## PdCu3N (copper palladium nitride) (Pm-3m, No. 221), Pt incorporated on the Pd sublattice, 1 in 8
BEEF-vdW results
near-Fermi-level density of states (DOS, window half-width ≈ 0.4 eV): 0.150 states/eV per atom

## FeAlSi (iron aluminum silicide) (I4mm, No. 107), Ni incorporated on the Al sublattice, 1 in 9
PBEsol results
near-Fermi-level density of states (DOS, window half-width ≈ 0.4 eV): 0.257 states/eV per atom
degree of spin polarisation around E_F: 29.79 %
total spin magnetic moment of the cell: 5.998 Bohr magnetons
largest on-site spin moment: 0.871 Bohr magnetons

## TaW2MoP4 (tantalum tungsten molybdenum phosphide) (P-6m2, No. 187), S incorporated on the P sublattice (next to 3 Ta and 3 W), 1 in 16
HISS results
near-Fermi-level density of states (DOS, window half-width ≈ 0.4 eV): 0.308 states/eV per atom

## Nb-Ru-Al compound NbRu2Al (Fm-3m, No. 225), Mn incorporated on the Nb sublattice, 1 in 8
rVV10 results
near-Fermi-level density of states (DOS, window half-width ≈ 0.4 eV): 0.181 states/eV per atom
degree of spin polarisation around E_F: 32.00 %
total spin magnetic moment of the cell: 2.051 Bohr magnetons
largest on-site spin moment: 2.539 Bohr magnetons

## TiRuSi (titanium ruthenium silicide) (Pnma, No. 62), Sb incorporated on the Si sublattice, 12.5% Sb
HSE06 results
near-Fermi-level density of states (DOS, window half-width ≈ 0.4 eV): 0.276 states/eV per atom

## CHfN3Zr3 (Pm-3m, No. 221), neutral vacancy on the N sublattice, 32-atom cell
PBEsol results
near-Fermi-level density of states (DOS, window half-width ≈ 0.4 eV): 0.304 states/eV per atom

## BaRhPtIn2 (P4/nmm), neutral Pt vacancy, 30-atom cell
r2SCAN results
near-Fermi-level density of states (DOS, window half-width ≈ 0.4 eV): 0.487 states/eV per atom

## Ca-Zn-Ga compound Ca6ZnGa (I4/mmm, No. 139), neutral vacancy on the Zn sublattice, 32-atom cell
r2SCAN results
near-Fermi-level density of states (DOS, window half-width ≈ 0.4 eV): 0.806 states/eV per atom

## Cr (chromium) (Pm-3n, No. 223), substitutional Pd atom (12-fold site), 1 in 32
PBEsol results
near-Fermi-level density of states (DOS, window half-width ≈ 0.4 eV): 0.892 states/eV per atom

## TiTa5Al2C4 (P-3m1), neutral C vacancy (next to 3 Ta and 3 Ti), 48-atom cell
r2SCAN results
near-Fermi-level density of states (DOS, window half-width ≈ 0.4 eV): 0.243 states/eV per atom

## MnFe2Co2Ni7 (P4/mmm)
BEEF-vdW results
near-Fermi-level density of states (DOS, window half-width ≈ 0.4 eV): 0.863 states/eV per atom
degree of spin polarisation around E_F: -32.02 %
largest on-site spin moment: 3.220 Bohr magnetons

## Ti-Nb-Co compound TiNbCo4 (C2/m, No. 12)
HSE12s results
near-Fermi-level density of states (DOS, window half-width ≈ 0.4 eV): 0.722 states/eV per atom

## S6Se2Ta3W (Imm2, No. 44), Te incorporated on the Se sublattice, 1 in 4
LDA results
near-Fermi-level density of states (DOS, window half-width ≈ 0.4 eV): 0.523 states/eV per atom

## VCo3 (Pm-3m), Ni substituting for V, 1 in 8
PBEsol results
near-Fermi-level density of states (DOS, window half-width ≈ 0.4 eV): 1.211 states/eV per atom
degree of spin polarisation around E_F: -8.73 %
total spin magnetic moment of the cell: 5.386 Bohr magnetons
largest on-site spin moment: 0.758 Bohr magnetons

## Y-Cu-Al compound YCu3Al2 (Cmcm, No. 63), neutral Cu on the Al site, 24-atom cell
HSE06 results
near-Fermi-level density of states (DOS, window half-width ≈ 0.4 eV): 0.357 states/eV per atom

## Ca-Pt-In compound Ca2Pt2In (C2/c, No. 15), Ni incorporated on the Pt sublattice, 8.33% Ni
PBEsol results
near-Fermi-level density of states (DOS, window half-width ≈ 0.4 eV): 0.404 states/eV per atom

## Nb2PdSi2 (niobium palladium silicide) (P4/mbm, No. 127), Hf incorporated on the Nb sublattice, 1 in 12
rev-vdW-DF2 results
near-Fermi-level density of states (DOS, window half-width ≈ 0.4 eV): 0.544 states/eV per atom

## Cu3Au-type Cu3Pt, Cr incorporated on the Pt sublattice, 1 in 8
AM05 results
remark: doubtful: the average over energy may be far from the value at the Fermi level itself, and can even change the other way
near-Fermi-level density of states (DOS, window half-width ≈ 0.4 eV): 0.458 states/eV per atom

## Sr-Mg-In compound Sr3MgIn (C2/c, No. 15)
rMS-RPBEl results
near-Fermi-level density of states (DOS, window half-width ≈ 0.4 eV): 0.743 states/eV per atom

## Y-Au-Zn compound YAu4Zn3 (R-3m, No. 166)
LDA results
near-Fermi-level density of states (DOS, window half-width ≈ 0.4 eV): 0.366 states/eV per atom

## Mg-Ag-Al compound Mg3Ag4Al (R-3m, No. 166), neutral vacancy on the Ag sublattice (14-fold site), 32-atom cell
HSE06 results
near-Fermi-level density of states (DOS, window half-width ≈ 0.4 eV): 0.250 states/eV per atom

## Ti6Pt7Al16 (Fm-3m)
r2SCAN results
near-Fermi-level density of states (DOS, window half-width ≈ 0.4 eV): 0.293 states/eV per atom

## Fe11Ni2Co2Pt (Pmmm), far pair
HSE06 results
near-Fermi-level density of states (DOS, window half-width ≈ 0.4 eV): 0.238 states/eV per atom
degree of spin polarisation around E_F: -0.06 %
total spin magnetic moment of the cell: 39.75 Bohr magnetons
largest on-site spin moment: 3.278 Bohr magnetons

## La-Ag-Al compound La4AgAl (P4/mmm, No. 123), neutral Ag on the La site (next to 4 Ag, 1 Al and 9 La), 24-atom cell
HSE06 results
near-Fermi-level density of states (DOS, window half-width ≈ 0.4 eV): 0.814 states/eV per atom